Simulation summary

Q: What does DFT (PBE) give for trigonal Cd<sub>3</sub>MgS<sub>3</sub>Se (No. 156)?
A: The heat of formation is -0.81 eV atom⁻¹.

Q: What does MACE-MPA-0 (machine-learned potential) give for NaHP2O6 (R32)?
A: The heat of formation is -1.37 eV atom⁻¹.

Q: What does PET-OMAD-S (machine-learned potential) give for an ultrathin sheet of SnSSe?
A: The heat of formation is -0.37 eV atom⁻¹.

Q: What does DFT (r2SCAN) give for Cs4RuPtF12 (P-3m1) (remark: doubtful: it includes the strain energy of another functional's geometry)?
A: The heat of formation is -2.49 eV atom⁻¹.